Computed values

InGaN2 (R3m), (11-20) surface, 6.8 Å film by HSE06@PBE → ionization potential 6.20 eV
orthorhombic As3GaIn2 (Imm2), (100)-oriented surface, 4.2 Å thick film by DFT (PBE) → ionization potential 5.12 eV
Ni6PGa2 (P-62m) by DFT (r2SCAN) (remark: doubtful: it includes the strain energy of another functional's geometry) → formation energy -0.40 eV per atom
orthorhombic boron nitride (BN) (Fmm2), sheet, 2L by DFT (LDA) → electron affinity 2.10 eV [experiment: BN (cubic, F-43m): electron affinity -0.3 eV]